binary-encounter-Bethe (BEB) theory on Hartree-Fock orbitals with an ωB97M-V threshold predicts that gaseous SeH(OEt) (name: ethoxohydridoselenium) (remark: not checked against measurements) has a total ionization cross section at an incident electron energy of 10 eV of 0.193 Å², a total ionization cross section at an incident electron energy of 12 eV of 0.636 Å², a total ionization cross section at an incident electron energy of 15 eV of 1.66 Å², a total ionization cross section at an incident electron energy of 20 eV of 3.99 Å², a total ionization cross section at an incident electron energy of 30 eV of 7.46 Å² and a total ionization cross section at an incident electron energy of 50 eV of 10.4 Å².